We ran rev-vdW-DF2 on Ni(tmeda) adsorbed on Ni/Si-terminated NiSi(111) (tmeda: tetramethylethylenediamine) and found that its nearest surface Si distance from adsorbate Ni is 2.26 Å, its shortest Ni_ads–Ni_surf distance is 2.51 Å, its nearest surface Si distance from adsorbate N is 2.14 Å, its longest C–N bond in the adsorbed species is 1.51 Å, its length of the C–C bond in the adsorbed state is 1.53 Å and its Ni–N bond distance in the adsorbate is 2.06 Å.